Calculated properties

Task: estimate the r2SCAN result for PdPt4Zn [P-1, triclinic].
Answer: average net Bader charge per Pd atom 0.12 e, average net Bader charge per Pt atom -0.21 e and average net Bader charge per Zn atom 0.74 e